The Ta_Hf-La_Hf associate in ferroelectric orthorhombic HfO2 (charge -1, spin 1/2, about C1 symmetry, nucleus: Hf with 7 O at 2.04 to 2.23 Å, 3.5 Å from the atom with the most spin) was studied in PBEsol on HSE06 geometries (remark: hardly checked against measurements for such a metal; the electron may be partly the host's own; the isotropic part lacks core polarization), where its isotropic component of the ¹⁷⁷Hf hyperfine tensor equals 17.0 MHz and its dipolar ¹⁷⁷Hf hyperfine coupling constant T (A∥ = a_iso + 2T) equals -0.50 MHz.